Mg14ZnCrO16 (Pmmm) was studied in r2SCAN+U, where its mean atomic volume equals 9 Å^3/atom. monoclinic KPbB<sub>5</sub>O<sub>9</sub> (P2<sub>1</sub>/c) was studied in r2SCAN meta-GGA, where its potassium electric field gradient (V<sub>zz</sub>) equals 2.39 ×10²¹ V/m², its K-site field-gradient asymmetry parameter equals 0.80, its K NQCC (absolute value) equals 3.49 MHz, its highest K NQR frequency equals 1.92 MHz, its lead electric field gradient (V<sub>zz</sub>) equals -30.8 ×10²¹ V/m² and its Pb-site field-gradient asymmetry parameter equals 0.76. rhombohedral Sr<sub>2</sub>AuP (R3m) was studied in r2SCAN+rVV10, where its m<sub>e</sub>* (∥ ab) equals 0.34 m_0 and its electron effective mass along c equals 0.80 m_0. Within r2SCAN meta-GGA, orthorhombic CaAg<sub>2</sub>ZnIn (Imm2) is found to have a bulk modulus K of 56 GPa. Within r2SCAN meta-GGA, orthorhombic Mg<sub>2</sub>Pd<sub>5</sub>Si<sub>3</sub> (Cmc2<sub>1</sub>) is found to have a Drude plasma energy ħΩ_p of 3.85 eV, a v<sub>F</sub>,rms of 5.40 ×10⁵ m/s, a bulk resistivity × electron mean free path of 19.5 ×10⁻¹⁶ Ω m², a minimum unscreened plasma frequency of 2.76 eV, a ħω_p (max) of 4.90 eV and a ρλ product along the best axis of 12.9 ×10⁻¹⁶ Ω m². Within r2SCAN meta-GGA, monoclinic K<sub>2</sub>Li<sub>2</sub>PuS<sub>4</sub> (C2/m) is found to have an electron density-of-states effective mass of 14 m_0, an electron effective density of states (Nc) at 300 K of 1.4e+21 cm^-3, an energy difference from the first conduction band to the next with the same spin of 0.04 eV, a hole mass of 3.7 m_0, a density-of-states mass m<sub>d</sub>* for holes of 6.8 m_0 and a N<sub>v</sub> at 300 K of 4.5e+20 cm^-3. monoclinic ZrSnSi<sub>2</sub>O<sub>7</sub> (C2) was studied in r2SCAN meta-GGA, where its E_above_hull equals 100 meV/atom, its E<sub>coh</sub> per atom equals 6.32 eV per atom, its ρ<sub>calc</sub> equals 4.47 g/cm³ and its formation enthalpy with spin-orbit coupling equals -2.842 eV per atom. LaCmO2Cl2 (P4mm) was studied in r2SCAN meta-GGA, where its maximum spin moment within an atomic sphere equals 6.39 μB. Ti4Sb2N (I4/mmm) was studied in r2SCAN meta-GGA, where its E<sub>form</sub> equals -0.9 eV per atom. monoclinic tungsten diarsenide (C2/m) was studied in r2SCAN meta-GGA, where its volume-specific absorption cross-section σ<sub>abs</sub>/V of a small sphere in H₂O (400–700 nm) equals 7.5 μm²/μm³ and its volume-specific absorption cross-section σ<sub>abs</sub>/V of a small sphere in H₂O (700–1350 nm) equals 4.6 μm²/μm³. Within r2SCAN meta-GGA, orthorhombic Sc<sub>5</sub>Co<sub>2</sub>Al<sub>4</sub> (Pbam) is found to have a DOS at E<sub>F</sub> of 0.46 per eV per atom. Within r2SCAN+rVV10, rhombohedral Ca<sub>3</sub>Y<sub>3</sub>MgTe<sub>8</sub> (R-3m) is found to have a mean atomic volume of 32 Å^3/atom. Ca2PdZn4Si3 (P-4m2) was studied in r2SCAN meta-GGA, where its free-carrier plasma energy without interband screening equals 4.30 eV, its smallest eigenvalue of the unscreened plasma frequency tensor equals 2.92 eV, its first (lowest) plasmon energy equals 13.87 eV, its solar absorptance of an opaque sample equals 47 %, its visible transmittance T<sub>vis</sub> at a film thickness of 10 nm equals 26 % and its width of the energy range where the principal components of Re ε differ in sign equals 0.00 eV. hexagonal HfMn<sub>6</sub>Ge<sub>6</sub> (P6/mmm) was studied in r2SCAN meta-GGA, where its size of the spin moment per manganese atom with spin-orbit interaction included equals 2.43 μB. monoclinic Cs<sub>2</sub>YP<sub>2</sub>S<sub>7</sub> (C2) was studied in r2SCAN+rVV10, where its E_above_hull equals 0.0 meV/atom, its E<sub>coh</sub> per atom equals 4.13 eV per atom and its ρ<sub>calc</sub> equals 3.32 g/cm³. LaMgPd2Ge2 (P-3m1) was studied in r2SCAN meta-GGA, where its lanthanum electric field gradient (V<sub>zz</sub>) equals -1.56 ×10²¹ V/m², its La-site field-gradient asymmetry parameter equals 0.00, its La NQCC (absolute value) equals 7.75 MHz, its highest La NQR frequency equals 1.66 MHz, its magnesium electric field gradient (V<sub>zz</sub>) equals 0.88 ×10²¹ V/m² and its Mg-site field-gradient asymmetry parameter equals 0.00. CaPd2Al (P63/mmc) was studied in r2SCAN meta-GGA, where its shear modulus G equals 32.6 GPa, its Young modulus equals 83.8 GPa, its Poisson ratio (ν) equals 0.28, its ρ<sub>calc</sub> equals 5.97 g/cm³, its bulk modulus equals 59.8 GPa and its universal anisotropy equals 0.37. Within r2SCAN+rVV10 shifted to the HSE06 gap, coronene (C<sub>24</sub>H<sub>12</sub>) is found to have a long-wavelength refractive index of 2.18, an ion-clamped dielectric constant of 4.76, a 589 nm refractive index of 2.44, a birefringence in the long-wavelength limit of 0.406, a refractive-index anisotropy at 589 nm of 0.513 and an Abbe number of 4.9. hexagonal Y<sub>3</sub>Ti<sub>3</sub>Rh<sub>9</sub>Si<sub>2</sub> (P-62m) was studied in r2SCAN meta-GGA, where its free-carrier plasma energy without interband screening equals 2.89 eV, its smallest eigenvalue of the unscreened plasma frequency tensor equals 1.34 eV, its first (lowest) plasmon energy equals 12.14 eV, its solar absorptance of an opaque sample equals 43 %, its visible transmittance T<sub>vis</sub> at a film thickness of 10 nm equals 22 % and its width of the energy range where the principal components of Re ε differ in sign equals 0.00 eV. Within r2SCAN+U shifted to the HSE06 gap, triclinic KCo(CO<sub>3</sub>)(PO<sub>4</sub>) (P-1) is found to have a long-wavelength refractive index of 2.02, an ion-clamped dielectric constant of 4.07, a 589 nm refractive index of 2.23, a birefringence in the long-wavelength limit of 0.276, a refractive-index anisotropy at 589 nm of 0.383 and a photon energy at which the direct absorption coefficient reaches 1 μm⁻¹ of 2.55 eV. orthorhombic Sn<sub>2</sub>TeSe<sub>3</sub> (Pmn2<sub>1</sub>) was studied in r2SCAN+rVV10, where its ⟨q<sub>Bader</sub>⟩(Sn) equals 1.24 e, its ⟨q<sub>Bader</sub>⟩(Te) equals -0.40 e and its ⟨q<sub>Bader</sub>⟩(Se) equals -0.69 e. monoclinic RbUBr<sub>4</sub> (C2/c) was studied in r2SCAN+U, where its N<sub>v</sub> at 300 K equals 4.2e+19 cm^-3, its VB1–VB2 splitting in the spin channel of the VBM equals 0.15 eV and its energy separation between the spin-up and spin-down valence-band maxima equals 1.63 eV. monoclinic Ca<sub>2</sub>Cd<sub>2</sub>Sb<sub>3</sub> (C2/m) was studied in r2SCAN+rVV10, where its E_above_hull equals 9 meV/atom, its E<sub>coh</sub> per atom equals 2.93 eV per atom, its ρ<sub>calc</sub> equals 5.58 g/cm³ and its formation enthalpy with spin-orbit coupling equals -0.723 eV per atom. monoclinic Hf<sub>4</sub>FeNiP<sub>2</sub> (Pm) was studied in r2SCAN meta-GGA (remark: metallic, and in good metals electrons carry most of the heat), where its bulk-to-shear modulus ratio equals 1.70, its longitudinal sound velocity equals 5.10 km/s, its transverse speed of sound equals 2.93 km/s, its average sound velocity equals 3.25 km/s, its Debye temperature θ<sub>D</sub> equals 382 K and its minimum lattice thermal conductivity κ<sub>min</sub> equals 0.95 W m-1 K-1.